Meep, on r2SCAN gives PaB12 (space group Fm-3m) (gap: HSE06) a two-pitch best-focus delta of the mask of 10.7 nm and a contrast for dense lines and spaces on the mask of 99.6 %.
Meep, on r2SCAN predicts that Nb4SiSb2 (space group I4/mcm) (gap: HSE06) has a two-pitch best-focus delta of the mask of 6.7 nm and a contrast for dense lines and spaces on the mask of 93.9 %.
Meep, on r2SCAN with the gap of HSE06 gives Fe2CoAs2P4 (space group P-1) (gap: HSE06) a two-pitch best-focus delta of the mask of 6.0 nm and a contrast for dense lines and spaces on the mask of 92.3 %.
Meep, on r2SCAN gives Ta4WPd3Se (space group P4/nmm) (gap: HSE06) a two-pitch best-focus delta of the mask of 8.8 nm and a contrast for dense lines and spaces on the mask of 92.5 %.
Meep, on PBEsol gives Mo2SiAs (space group P-6m2) (gap: HSE06) a two-pitch best-focus delta of the mask of 5.1 nm and a contrast for dense lines and spaces on the mask of 95.8 %.
Meep, on r2SCAN gives ScIr3B (space group Pm-3m) (gap: HSE06) a two-pitch best-focus delta of the mask of 7.9 nm and a contrast for dense lines and spaces on the mask of 94.4 %.
Meep, on r2SCAN predicts that dititanium monoxide (Ti2O) (space group P42/mnm) (gap: HSE06) has a two-pitch best-focus delta of the mask of 19.4 nm and a contrast for dense lines and spaces on the mask of 95.2 %.
an index that was given by hand predicts that ReWSi2 (space group P-6m2) (gap: HSE06) (remark: with an index that was given by hand) has a two-pitch best-focus delta of the mask of 6.1 nm, a film thickness required to reach an optical density of 3 at 193 nm of 46 nm, a contrast for dense lines and spaces on the mask of 97.9 %, a n (film, λ = 193 nm) of 2.82 and an extinction coefficient κ of the film at a wavelength of 193 nm of 2.20.
an index that was given by hand predicts that Al2CaSi2 (space group P-3m1) (gap: HSE06) (remark: with an index that was given by hand) has a two-pitch best-focus delta of the mask of 7.0 nm, a film thickness required to reach an optical density of 3 at 193 nm of 46 nm, a contrast for dense lines and spaces on the mask of 94.0 %, a n (film, λ = 193 nm) of 1.80 and an extinction coefficient κ of the film at a wavelength of 193 nm of 2.32.
Meep, on r2SCAN with the gap of HSE06 gives Bi3BaO4SeI (space group P4/nmm) (gap: HSE06) a two-pitch best-focus delta of the mask of 6.0 nm and a contrast for dense lines and spaces on the mask of 97.2 %.
an index that was given by hand predicts that SrOs2Si2 (space group I4/mmm) (gap: HSE06) (remark: with an index that was given by hand) has a two-pitch best-focus delta of the mask of 13.5 nm, a film thickness required to reach an optical density of 3 at 193 nm of 57 nm, a contrast for dense lines and spaces on the mask of 92.7 %, a n (film, λ = 193 nm) of 1.00 and an extinction coefficient κ of the film at a wavelength of 193 nm of 1.99.
an index that was given by hand gives Re2WTi (space group Fm-3m) (gap: HSE06) (remark: with an index that was given by hand) a two-pitch best-focus delta of the mask of 6.5 nm, a film thickness required to reach an optical density of 3 at 193 nm of 29 nm, a contrast for dense lines and spaces on the mask of 92.2 %, a n (film, λ = 193 nm) of 2.40 and an extinction coefficient κ of the film at a wavelength of 193 nm of 3.43.